{"compound": "amorphous In-Ga oxide (In:Ga = 1:1)", "system": "Ga atom (neighbours O at 1.84, 1.85 and 1.87 Å; H at 1.65 Å; nearest metal Ga at 2.98 Å; 1.65 Å from the defect) at an O vacancy holding two H (charge 0; as two H on metals; the missing O was bonded to 3 Ga; nearest metals Ga at 1.6 Å, Ga at 2.1 Å, Ga at 2.4 Å, In at 3.3 Å and Ga at 3.4 Å)", "method": "LAK on r2SCAN geometries", "remark": "such values missed their lab check; a learned potential made the glass; includes a lasting rearrangement of the glass", "gallium-71 quadrupolar coupling C_Q [MHz]": -15.2, "asymmetry ηQ of the quadrupole coupling tensor": 0.39}
{"compound": "rutile germanium oxide", "space_group": "No. 136", "system": "Fe on the Ge site, total spin moment of 3 μB in the +1 charge state and 2 μB in the 0 charge state", "method": "DD-r2SCAN", "remark": "such values missed their lab check", "PL FWHM (0 K, electron capture, initial charge +1) [eV]": 0.51}
{"compound": "Al on Ga's site near the interface of amorphous Al2O3 on amorphous InGaZnO4", "system": "1.1 Å into the amorphous InGaZnO4 from interface 1, at a site bonded to 4 O", "method": "HSE06", "remark": "one site in one model; shallow levels aren't counted", "lowest-formation-energy charge state with the Fermi level at the valence band edge of amorphous InGaZnO4 [e]": 1, "stable charge state with the Fermi level at the conduction band minimum of a-InGaZnO4 [e]": 0.00}
{"compound": "Rh(acac)(cod) adsorbed on Rh(111) precovered with 11.4 Al per nm²", "system": "1.57 nm² cell, acac: acetylacetonate, cod: 1,5-cyclooctadiene", "method": "rev-vdW-DF2", "remark": "this method missed its lab check on clean surfaces; a bond is so stretched that an adsorbate may be little more than its pieces; the layer has a lower arrangement that the search missed; the search may have missed a lower arrangement of the layer; it binds differently on the clean surface", "adsorption energy relative to that on the clean surface (positive = destabilized) [eV]": -1.47}
{"compound": "polar orthorhombic hafnium dioxide", "space_group": "No. 29", "system": "complex of F on the O site and Al on the Hf site, charge +1, spin 1/2, on the O site with 3 Hf at a mean 2.10 Å, about C1 symmetry, nucleus: O with 1 Al at 1.98 Å, 2 Hf at 2.08 to 2.25 Å and 1 O at 2.26 Å, 2.26 Å from the atom with the most spin", "method": "PBEsol on HSE06 geometries", "remark": "a lower, rearranged state exists; the electron may be partly the host's own", "a_iso(¹⁷O) [MHz]": -39.6, "¹⁷O dipolar hyperfine coupling T (A∥ = a_iso + 2T) [MHz]": -49.6, "¹⁷O NQCC [MHz]": -3.99, "net spin within the atom's Voronoi cell [electrons]": 0.318}
{"compound": "gas-phase protolysis Ni(CH2CHCH2)Cp + CH3C(O)OH → Ni(CH3C(O)O)Cp + CH3CHCH2", "method": "transition-state theory with Eckart tunneling on PW6B95-D3(BJ)//ωB97X-D3(BJ)", "remark": "the same calculation in ωB97M-V missed its lab check on rates; needs a change of spin, so may be far slower; another path, which needs no crossing of spins, may set the rate", "base-10 logarithm of the bimolecular rate constant in cm³ molecule⁻¹ s⁻¹ for the triplet path at 100 °C in the high-pressure limit": -18.4, "base-10 logarithm of the bimolecular rate constant in cm³ molecule⁻¹ s⁻¹ for the triplet path at 200 °C in the high-pressure limit": -17.5, "base-10 logarithm of the bimolecular rate constant in cm³ molecule⁻¹ s⁻¹ for the triplet path at 300 °C in the high-pressure limit": -16.9, "base-10 logarithm of the bimolecular rate constant in cm³ molecule⁻¹ s⁻¹ for the triplet path at 400 °C in the high-pressure limit": -16.4}
{"compound": "4H-carborundum", "space_group": "No. 186", "system": "complex of P on the Si site and Cl on the C site, 4H polytype, charge 0, on the C site with 4 Si at 1.88 to 1.90 Å and the Si site with 4 C at 1.89 to 1.90 Å, atom: P with 3 C at 1.81 Å and 3 Si at 2.47 Å, part of the defect", "method": "PBEsol ΔSCF on r2SCAN geometries", "remark": "such values missed their lab check, which had only other elements", "P 2p core-level shift with respect to P_Si in the +1 charge state [eV]": -1.84}
{"compound": "wurtzite gallium mononitride", "system": "Ir interstitial, charge 0, spin 1/2, about Cs symmetry, nucleus: Ga with 4 N at 1.95 to 1.99 Å and 1 Ir at 2.58 Å, 2.58 Å from the atom with the most spin, mean of 2 alike", "method": "HSE06", "⁶⁹Ga quadrupolar coupling constant CQ [MHz]": 12.3, "asymmetry of the EFG tensor": 0.53, "net spin within the atom's Voronoi cell [electrons]": -0.001, "integrated s spin density inside the atomic PAW sphere [electrons]": -0.001, "spin-up minus spin-down p occupation in the atom's PAW sphere [electrons]": -0.001}
{"compound": "Al8SbAs7", "space_group": "No. 216", "system": "P interstitial, atomically ordered alloy", "method": "HSE06", "remark": "a lower state may be missing; the guest may have taken a host atom's site; a charge may not be stable; a further charge may be stable; this method missed its lab check", "highest thermodynamically stable charge state [e]": 3}
{"compound": "α-cristobalite SiO2(101) surface with 4.9 single silanol groups per nm²", "system": "band of the Si-O stretch of O bonded to Hf and Si (mixed with the Hf-O stretch of O bonded to Hf and Si; one mode per cell) at the reacting site after the step O-H* + Hf(OiPr)4 → O-Hf(OiPr)3* + iPrOH, cell area 1.6 nm²", "method": "rev-vdW-DF2", "remark": "not checked against measurements; the product may have lower forms", "IR intensity per cell from the dynamic dipole normal to the surface [km/mol]": 260}
{"compound": "indium-doped, cation-deficient Zn0.67Mg0.33O, hexagonal BN-like polymorph with planarity enforced, 12.5% dopant and 6.25% compensating vacancies on cation sites", "system": "fully relaxed, single Zn23Mg16In6O48 SQS", "method": "r2SCAN+rVV10", "cell volume per cation [Å3]": 23.05, "axial ratio": 1.254}
{"compound": "transition state of the gas-phase abstraction Cu(P(CH3)3)Cp + O → Cu(P(CH2)(CH3)2)Cp + OH", "system": "triplet channel", "method": "ωB97X-D3(BJ)", "total spin population on the atoms of the first reactant": 1.31}
{"compound": "Al(CH3CH(CH2)CH3)2(acac) adsorbed on Al/Ru-terminated RuAl(110)", "system": "acac: acetylacetonate", "method": "detailed balance with unit sticking on rev-vdW-DF2", "remark": "this method missed its lab check on binding energies", "log10 of the thermal desorption rate constant k_des in s⁻¹ at 200 °C": -5.3, "log10 of the thermal desorption rate constant k_des in s⁻¹ at 300 °C": -0.5, "log10 of the thermal desorption rate constant k_des in s⁻¹ at 400 °C": 2.8}
{"compound": "the product complex of the gas-phase ligand exchange InF3 + SiH2Cl2 → InHF2 + SiHCl2F", "system": "singlet", "method": "PBE0-D3(BJ)//ωB97X-D3(BJ)", "remark": "not checked against measurements", "relative enthalpy at 298 K (vs. separated reactants) [kJ mol⁻¹]": -162.5}
{"compound": "Ge(111) surface with each topmost Ge atom bonded to one H atom", "system": "etch step (*Ge)SiF3 → *GeF + SiF2(g) (SiF2 leaving), 1.25 nm² surface cell", "method": "HSE06-D3(BJ)//r2SCAN+rVV10", "remark": "r2SCAN+rVV10 missed its lab check on barriers; the saddle may be that of another motion", "activation energy Ea [eV]": 2.83, "reverse barrier from the adsorbed products [eV]": 0.13, "overall energy barrier (largest increase from any state to a subsequent one, including desorption) [eV]": 3.11}
{"compound": "vacancy-compensated Y-doped ZrO2 in the antipolar Pbca structure, 12.5% Y on cation sites, 3.12% V_O on O sites", "system": "lattice-matched to the polar phase's (001) plane under 0% biaxial strain, own minimum-energy orientation, cation disorder from a single Zr28Y4O62 SQS", "method": "r²SCAN", "remark": "not checked against measurements", "calculated band gap (counting any defect levels) [eV]": 4.18}